Computed values

- MoPt4Ni4 [I4/mmm]: EAM (force field) elastic stiffness c44 77.80 GPa, Hill-averaged Poisson ratio 0.391, longitudinal sound velocity v_l (polycrystalline) 4.124 km/s, S-wave velocity of the polycrystalline material 1.744 km/s, Debye characteristic temperature from elastic data 249.4 K
- Hf2PdNi3Al2 [P3m1]: DFT-r2SCAN a-axis lattice constant 4.097 angstrom, lattice parameter c 8.155 angstrom, crystal density 9.711 g/cc, mean nearest-neighbour distance 2.503 angstrom, shortest Al–neighbor distance in the first coordination shell 2.440 angstrom, largest Al–ligand distance in the first coordination shell 2.521 angstrom
- Ta3Al [P4/mmm]: r²SCAN+rVV10 computed energy gap 0.00 eV [experimental value: Ta3Al (phase not stated): band gap 0 eV (metallic, no gap)]
- Hf4TeS [P-6m2], P-6m2 ordering, 0% unlike pairs: DFT-PBEsol average DOS within approximately ±0.4 eV of the Fermi level 0.427 states/eV per atom
- CsNa2TaSe3O [Cm], at 1 gigapascals: GW (G₀W₀@HSE06) computed smallest direct gap 4.690 eV
- NaLiMgZrSe4 [P2/m]: AK13 (remark: doubtful) CBM effective mass 0.67 m0
- Cs2KVCl6 [Fm-3m]: DFT-PBEsol computed energy gap 0.00 eV
- Cd2Zn3Se5 [I-4m2]: DFT (LDA) computed smallest direct gap 0.603 eV
- TaFe4Zn [F-43m]: DFT-r2SCAN average DOS within approximately ±0.2 eV of the Fermi level 0.514 states/eV per atom, near-E_F spin polarization 16.15 %, arithmetic mean of the Voigt and Reuss shear moduli 96.72 GPa, E_Hill 244.6 GPa, elastic stiffness c11 277.3 GPa, elastic stiffness c12 120.7 GPa
- W3Pt [Pm-3n], (001)-plane biaxial strain: +1%: DFT-HSE06 computed energy gap 0.00 eV
- K2SiS3 (potassium metathiosilicate) [C2/m]: TPSS computed energy gap 3.09 eV
- TiCoCu4 [F-43m], using the ZrCoCu4 cell parameters: DFT-PBEsol (remark: doubtful) magnetization M 0.04 μB/atom